DFT results

When W2Al in Fmmm, #69 is calculated with EAM (force field) (remark: doubtful: it relaxed to a cell whose proportions differ from the given one's by over 8%), the polycrystalline shear modulus in the Voigt-Reuss-Hill approximation is 65.69 GPa, the Hill-averaged Young's modulus is 171.8 GPa and the ω_max(Γ) of the simulation cell is 262.7 cm⁻¹.

We ran PBE+D3 on ordered GaAs0.5P0.5 in P2/m, #10 (1:1 superlattice) and found that its V/N is 22.4 A^3/atom.